According to LC-ωPBE-D3(BJ)/SMD//B3LYP-D4, aqueous-phase H2PO4⁻ attack cleaving the Ti–N linkage of the Ti(OH)3-NHTi(OH)3 cluster representing an oxidized titanium nitride surface (with 3 extra explicit water molecules and 1 M etchant, route where the new group first attaches to the metal) (remark: this method missed its lab check; includes the metal's uptake of water; the metal may hold too few waters; forms with a further bridge, which can be much lower, were left out) has a Gibbs energy ΔG of the post-reactive complex relative to the reactants at infinite separation (25 °C) of -109.9 kJ mol⁻¹.
According to r²SCAN, InAlP2 (P-4m2) with a substitutional Si concentration of 6.8×10²⁰/cm³ (6.25% of Al lattice sites) (ordered alloy supercell, periodic charge-neutral doping, pristine r2SCAN lattice constants) (remark: not checked against measurements; rough, as the carriers share unlike valleys) has a mean linear strain ε_lin if the fixed-cell constraint were released of -0.123 %, a Δc/c upon cell relaxation of 0.155 %, a basal-plane strain upon cell relaxation of -0.262 %, a solute lattice expansion coefficient (linear strain per solute number density) of -1.81 Å3 and a calculated band gap change due to dopant-induced lattice strain alone of -0.021 eV.
At the DD-PBE0 on HSE06 geometries level, Mn on Ga's site next to Sc on Ga's site in wurtzite GaN (P63mc) (charge 0, spin 2, about Cs symmetry, nucleus: Ga with 4 N at 1.94 to 1.95 Å, 3.13 Å from the atom with the most spin, mean of 2 alike) (remark: the isotropic part lacks core polarization) shows an A_iso(⁶⁹Ga) of 15.0 MHz and a Ga-69 dipolar hyperfine constant A_dip (A∥ = A_iso + 2A_dip) of 0.92 MHz.
At the DD-PBE0 on HSE06 geometries level, a pair made of a zirconium-for-aluminum substitution and a hafnium-for-aluminum substitution (Zr(Al)–Hf(Al)) in wurtzite aluminum nitride (P6_3mc, hexagonal) (charge +1, spin 1/2, about C1 symmetry, nucleus: Al with 4 N at 1.86 to 1.90 Å, 3.15 Å from the atom with the most spin) shows a ²⁷Al quadrupolar coupling constant of -4.00 MHz and a Voronoi spin population of the atom of 0.004 electrons.
According to ωB97M-V//r²SCAN+rVV10, octafluorocyclobutane adsorbed on α-cristobalite SiO2(101) with 4.9 F per nm² (coverage 0.61 × 10¹⁴ cm⁻², molecular state) (remark: not checked against measurements) has an energy of adsorption, negative when adsorption is favorable of -0.39 eV.
At the transition-state theory with Eckart tunneling on PW6B95-D3(BJ)//ωB97X-D3(BJ) level, the gas-phase reaction MoH2Cp2 + Si(CH3)(OSiH3)3 → MoH2(CH3)Cp + Si(OSiH3)3(cyclo[CHCHCHCHCH]) (second reactant: a molecular model of a methyl; surface modeled: a low-k organosilicate) (remark: not checked against measurements) shows a log10 k_HPL at 100 °C (k in cm³/molecule/s) of -61.6, a log10 k_HPL at 200 °C (k in cm³/molecule/s) of -52.1, a log10 k_HPL at 300 °C (k in cm³/molecule/s) of -45.8 and a log10 k_HPL at 400 °C (k in cm³/molecule/s) of -41.5.
At the r²SCAN on r²SCAN+rVV10 geometries level, an O atom (bonded to Ru; one of 2 alike) of intact adsorbed RuO4 on (-111) face of monoclinic-phase HfO2 hydroxylated to 2.3 terminal and 2.3 bridging OH nm⁻² with 2.3 coadsorbed H2O nm⁻² (adsorbate coverage of 0.76 per nm²) (remark: a bond of the surface opens; less sure, as electrons probably drifted into a level that the hole pulls down) shows a Bader charge on O in the core-hole state, including the charge of the hole of -0.45 e and a Bader electrons gained by the adsorbate upon core-hole creation (overestimates the charge transfer) of 0.59.
At the r²SCAN+rVV10 level, one Ne atom in amorphous MgAl2O4 (at one cell's lowest site, centred 2.46 Å from the nearest atom of the undisturbed glass, closest contact Ne to O 2.58 Å, at rest) (remark: a learned potential made the glass) shows an atoms-in-molecules (AIM) charge on neon of -0.06 e, a largest single-atom displacement of the glass network of 0.15 Å and a host strain energy of 0.05 eV.
At the r²SCAN (VASP) level, the Li interstitial at the (4,4) quadruple Shockley stacking fault on the (0001) plane of hexagonal SiC (silicon carbide) (P6_3mc, hexagonal) (4H, Zhdanov sequence towards the Si face, q = +1) (remark: not checked against measurements; uncertain by about 0.01 eV from the potential step across the fault) shows a segregation energy at the lowest site near the fault centre, negative if bound, from the lower-energy side of the polar fault of 0.066 eV.
At the r²SCAN level, a-In-Zn-O (In:Zn = 2:1) containing an Cl_i defect (average over sites, Fermi energy at the conduction band bottom, with respect to ½Cl2) (remark: a learned potential made the glass; not checked against measurements) shows a formation energy at charge -1 of -0.69 eV.
At the DD-PBE0 on HSE06 geometries level, Pd on Zn's site in wurtzite ZnO (P63mc) (charge -1, spin 1/2, about Cs symmetry) shows a total spin population on the O atoms of 0.21 electrons, a total spin population on the Pd atoms of 0.76 electrons and a total spin population on the Zn atoms of 0.03 electrons.
According to HISS, C in place of Si close to the boundary between the SiO2 film and the 4H-SiC(1-100) substrate (at a depth of 2.7 Å in amorphous SiO2 from interface 1, 4-fold coordinated by O) (remark: one site in one model; shallow levels aren't counted) has a stable net charge throughout the forbidden gap of the 4H polytype of SiC of 0.00 e.
According to RPBE, C diffusion along the Σ3 (112)[1-10] symmetric tilt grain boundary in fcc Ir (remark: the same calculation in r2SCAN missed its lab check) has a segregation energy referenced to the solute's lowest-energy site in bulk Ir (negative values favor segregation) of -0.92 eV.
According to binary-encounter-Bethe (BEB) theory on G0W0 levels//ωB97X-D3(BJ), gaseous V(SiH3)3 (name: tris(silyl)vanadium) (remark: not checked against measurements) has a Maxwellian electron-impact ionization rate coefficient at Te = 2 eV of 1.4e-15 m³/s, a Maxwellian electron-impact ionization rate coefficient at Te = 3 eV of 8.4e-15 m³/s, a Maxwellian electron-impact ionization rate coefficient at Te = 5 eV of 4.2e-14 m³/s and a Maxwellian electron-impact ionization rate coefficient at Te = 10 eV of 1.8e-13 m³/s.
At the r²SCAN level, a calcium-for-zirconium substitution (Ca(Zr)) in ordered Hf0.5Zr0.5O2 (P2_1, monoclinic) (ordered phase of the alloy) shows an unpaired-electron count n_unp at a net charge of 0 of 0.0, an unpaired-electron count n_unp at a net charge of -1 of 1 and an unpaired-electron count n_unp at a net charge of -2 of 0.0.
According to ωB97M-V/SMD//B3LYP-D4, the aqueous cleavage of the Si-Ge bond of SiH2(GeH3)-GeH3 (a cluster model of SiGe) by HF (4 further explicit waters, etchant at 1 mol/L, associative path) (remark: this method missed its lab check; a structure keeps a stray imaginary mode; ωB97M-V's barriers for Ge and SiGe are far above those from measured etch rates) has a contribution of the gas-phase electronic energy to Δ‡G at T = 25 °C of 72.4 kJ mol⁻¹, a continuum solvation term of the activation Gibbs energy ΔG‡ at 25 °C of -39.2 kJ mol⁻¹, a zero-point energy contribution to the Gibbs free energy of activation at 25 °C of 6.5 kJ mol⁻¹, a thermal enthalpy correction to ΔG‡ (excluding ZPE) at 25 °C of 1.2 kJ mol⁻¹ and a −TΔS‡ at 25 °C of 51.6 kJ mol⁻¹.